First-principles data

- orthorhombic TaNb2Ir (space group Ama2): r2SCAN meta-GGA mean interband ε2 from 800 to 2500 nm 58
- monoclinic Y2Cu2Ga3 (space group C2/m): r2SCAN meta-GGA resistivity times mean free path along worst axis 24.0 ×10⁻¹⁶ Ω m²
- monoclinic KTlZnBr4 (space group P21/m): r2SCAN shifted to the HSE06 gap+SOC refractive index at long wavelengths 1.91, electronic permittivity 3.64, refractive index at 589 nm 1.97, birefringence at long wavelengths 0.060, birefringence at 589 nm 0.069, Abbe number 22
- monoclinic Ti3Ni5P4 (space group Pm): r2SCAN meta-GGA elastic constant (C44) 95.3 GPa, elastic constant (C55) 78.0 GPa, elastic constant (C66) 103 GPa, elastic constant (C15) -5.7 GPa, elastic constant (C25) -2.2 GPa, elastic constant (C35) -17.6 GPa
- monoclinic Ca3Ce2ZrN6 (space group C2/m): r2SCAN+SOC valence spin splitting 0.00 meV, valence spin splitting coefficient α 0.00 eV Å, conduction spin splitting 0.00 meV, conduction spin splitting coefficient α 0.00 eV Å
- HfTaCo (space group Ima2): r2SCAN meta-GGA volume 16.3 Å³/atom
- monoclinic RbCrP2SeS6 (space group C2): r2SCAN+rVV10 nearest neighbours (P–S) 2.01 Å, nearest neighbours (P–Se) 2.29 Å, nearest neighbours (Cr–S) 2.42 Å, nearest neighbours (Rb–S) 3.45 Å
- MgZn3Ga (space group P21/m): r2SCAN meta-GGA field gradient Vzz (Mg) 1.09 ×10²¹ V/m², field gradient's asymmetry (Mg) 0.15, quadrupole coupling size (Mg) 5.23 MHz, highest NQR line (Mg) 1.56 MHz, field gradient Vzz (Ga) 6.27 ×10²¹ V/m², field gradient's asymmetry (Ga) 0.57
- Y2ZnAl3 (space group P63/mmc): r2SCAN meta-GGA permittivity at 633 nm (ε1) 0.76, permittivity at 633 nm (ε2) 22
- tetragonal Mn3NiIr12 (space group P4/mmm), 193Ir Mössbauer parameters: r2SCAN meta-GGA mean isomer shift against Ir metal 0.43 mm/s
- orthorhombic CaNiSnO(PO4)2 (space group Pnma): r2SCAN+U formation energy -2.44 eV/atom
- cubic Sr6NbO8 (space group Fm-3m): r2SCAN meta-GGA field gradient Vzz (Sr) 8.78 ×10²¹ V/m², field gradient's asymmetry (Sr) 0.56, quadrupole coupling size (Sr) 64.7 MHz, highest NQR line (Sr) 10.5 MHz, field gradient Vzz (Nb) 4.44 ×10²¹ V/m², field gradient's asymmetry (Nb) 0.01